Calculated properties

Within DFT-HSE06, Zn substituting for Ga in hexagonal GaN (each chemical potential set to the energy per atom of the pure element) (remark: not checked against measurements) is found to have a defect formation enthalpy with the Fermi energy at midgap of 1.84 eV, a stable charge state q at midgap E_F of -1 e, a formation energy (charge 0, Fermi level at VBM) of 3.15 eV and a formation energy (charge -1, Fermi level at VBM) of 3.45 eV.
C in an interstitial position in rutile GeO2 [P42/mnm] (each chemical potential set to the energy per atom of the pure element) was studied in r²SCAN with HSE06 band edges (remark: a lower state may be missing; not checked against measurements), where its defect formation enthalpy with the Fermi energy at midgap equals 3.89 eV and its stable charge state q at midgap E_F equals 2 e.
As substituting for Y in cubic Y2O3 (site 8a, first shell 6 × O at 2.28 Å on average, μ_i = μ_i(elemental)) was studied in rev-vdW-DF2 with HSE06 band edges (remark: not checked against measurements), where its defect formation enthalpy with the Fermi energy at midgap equals 7.09 eV and its stable charge state q at midgap E_F equals 0.00 e.
Sr substituting for B in hexagonal BN (each chemical potential set to the energy per atom of the pure element) was studied in rev-vdW-DF2 with HSE06 band edges (remark: not converged with the cell's size; not checked against measurements), where its defect formation enthalpy with the Fermi energy at midgap equals 5.69 eV and its stable charge state q at midgap E_F equals -1 e.
Within r²SCAN with HSE06 band edges, Se at a substitutional site in diamond-cubic Ge (each chemical potential set to the energy per atom of the pure element) (remark: an unsure finite-size correction; not checked against measurements) is found to have a defect formation enthalpy with the Fermi energy at midgap of 1.43 eV and a stable charge state q at midgap E_F of 1 e.
Within DFT-HSE06, Y on Ge's site in alpha-GeTe [R3m] (with the pure elements as reservoirs) (remark: a hybrid suits this metal reservoir poorly; not checked against measurements) is found to have a defect formation enthalpy with the Fermi energy at midgap of -3.03 eV, a stable charge state q at midgap E_F of 1 e and a formation energy (charge +1, Fermi level at VBM) of -3.40 eV.
Cl substituting for O in bixbyite In2O3 [Ia-3] (each chemical potential set to the energy per atom of the pure element) was studied in rev-vdW-DF2 with HSE06 band edges (remark: not converged with the cell's size; not checked against measurements), where its defect formation enthalpy with the Fermi energy at midgap equals 1.35 eV and its stable charge state q at midgap E_F equals 1 e.
Interstitial C in Ge4Se3S [P-1] (an ordered alloy, with the pure elements as reservoirs) was studied in r²SCAN+rVV10 with HSE06 band edges (remark: a lower state may be missing; not checked against measurements), where its defect formation enthalpy with the Fermi energy at midgap equals 2.87 eV and its stable charge state q at midgap E_F equals -2 e.
Within r²SCAN with HSE06 band edges, In substituting for Ti in cubic TiSrO3 [Pm-3m] (each chemical potential set to the energy per atom of the pure element) (remark: not checked against measurements) is found to have a defect formation enthalpy with the Fermi energy at midgap of 6.26 eV and a stable charge state q at midgap E_F of -1 e.
P substituting for Nb in rhombohedral NbLiO3 [R3c] (each chemical potential set to the energy per atom of the pure element) was studied in rev-vdW-DF2 with HSE06 band edges (remark: not checked against measurements), where its defect formation enthalpy with the Fermi energy at midgap equals 3.77 eV and its stable charge state q at midgap E_F equals 0.00 e.
Within r²SCAN with HSE06 band edges, C on O's site in ZrO2 [P42/nmc] (with the pure elements as reservoirs) (remark: an unsure finite-size correction; not checked against measurements) is found to have a defect formation enthalpy with the Fermi energy at midgap of 5.26 eV and a stable charge state q at midgap E_F of 6 e.
Ge substituting for Ti in tetragonal TiBaO3 [P4mm] (each chemical potential set to the energy per atom of the pure element) was studied in rev-vdW-DF2 with HSE06 band edges (remark: the perfect host is probably unstable at 0 K; not checked against measurements), where its defect formation enthalpy with the Fermi energy at midgap equals 5.05 eV and its stable charge state q at midgap E_F equals 0.00 e.
Sn on Y's site in rhombohedral YOF [R-3m] (with the pure elements as reservoirs) was studied in rev-vdW-DF2 with HSE06 band edges (remark: not checked against measurements), where its defect formation enthalpy with the Fermi energy at midgap equals 6.86 eV and its stable charge state q at midgap E_F equals 1 e.
Within rev-vdW-DF2 with HSE06 band edges, P on Al's site in CuAu-ordered GaAlAs2 [P-4m2] (an ordered alloy, with the pure elements as reservoirs) (remark: not checked against measurements) is found to have a defect formation enthalpy with the Fermi energy at midgap of 2.71 eV and a stable charge state q at midgap E_F of 1 e.
Within rev-vdW-DF2 with HSE06 band edges, S substituting for O in tetragonal HfSiO4 [I41/amd] (each chemical potential set to the energy per atom of the pure element) (remark: not checked against measurements) is found to have a defect formation enthalpy with the Fermi energy at midgap of 5.72 eV and a stable charge state q at midgap E_F of 0.00 e.
Within rev-vdW-DF2 with HSE06 band edges, interstitial Cl in Ta3N5 [Cmcm] (with the pure elements as reservoirs) (remark: a lower state may be missing; not checked against measurements) is found to have a defect formation enthalpy with the Fermi energy at midgap of 1.26 eV and a stable charge state q at midgap E_F of -1 e.
Sn substituting for In in zinc blende InSb [F-43m] (each chemical potential set to the energy per atom of the pure element) was studied in rev-vdW-DF2 with HSE06 band edges (remark: an unsure finite-size correction; not checked against measurements), where its defect formation enthalpy with the Fermi energy at midgap equals 0.17 eV and its stable charge state q at midgap E_F equals 1 e.
Within r²SCAN with HSE06 band edges, Gd substituting for Ge in tetragonal ordered Ge0.25Si0.75 [P-4m2] (ordered alloy, chemical potentials referenced to the elemental phases) (remark: not converged with the cell's size; the guest's 4f shell is frozen; not checked against measurements) is found to have a defect formation enthalpy with the Fermi energy at midgap of 2.39 eV and a stable charge state q at midgap E_F of -1 e.
Within rev-vdW-DF2 with HSE06 band edges, Pd in an interstitial position in 4H-SiC [P63mc] (each chemical potential set to the energy per atom of the pure element) (remark: a lower state may be missing; not checked against measurements) is found to have a defect formation enthalpy with the Fermi energy at midgap of 7.52 eV and a stable charge state q at midgap E_F of 0.00 e.
Within rev-vdW-DF2 with HSE06 band edges, As in an interstitial position in tetragonal TiPbO3 [P4mm] (each chemical potential set to the energy per atom of the pure element) (remark: a lower state may be missing; not checked against measurements) is found to have a defect formation enthalpy with the Fermi energy at midgap of 3.14 eV and a stable charge state q at midgap E_F of 3 e.
Rh on Hf's site in monoclinic HfO2 [P21/c] (with the pure elements as reservoirs) was studied in rev-vdW-DF2 with HSE06 band edges (remark: not checked against measurements), where its defect formation enthalpy with the Fermi energy at midgap equals 9.16 eV and its stable charge state q at midgap E_F equals -1 e.
Within rev-vdW-DF2 with HSE06 band edges, B on Zn's site in ZnInGaO4 [R3m] (with the pure elements as reservoirs) (remark: not checked against measurements) is found to have a defect formation enthalpy with the Fermi energy at midgap of -2.13 eV and a stable charge state q at midgap E_F of 1 e.
S on Sb's site in AlSb [F-43m] (with the pure elements as reservoirs) was studied in rev-vdW-DF2 with HSE06 band edges (remark: not checked against measurements), where its defect formation enthalpy with the Fermi energy at midgap equals -0.61 eV and its stable charge state q at midgap E_F equals 1 e.
Mg substituting for As in monoclinic As2Se3 [P21/c] (3-fold Se-coordinated 4e site, d_avg = 2.42 Å, each μ fixed at its elemental-phase value) was studied in DFT-HSE06 (remark: not checked against measurements), where its defect formation enthalpy with the Fermi energy at midgap equals -1.49 eV, its stable charge state q at midgap E_F equals -1 e, its formation energy (charge +3, Fermi level at VBM) equals -2.08 eV, its formation energy (charge +1, Fermi level at VBM) equals -1.82 eV and its formation energy (charge -1, Fermi level at VBM) equals -0.46 eV.